DFT results

Calculations on ordered W0.75Mo0.25SeTe [No. 25] with PBE+D3(BJ) yield a theoretical band-gap energy of 0.69 eV.
Calculations on Sn3Cu5Ni4 [No. 156] with PBEsol yield a cell length a of 4.207 Å, a unit cell dimension c of 10.32 Å, a calculated density of 9.541 g/cc and a nearest-neighbor distance averaged over all atoms of 2.541 Å.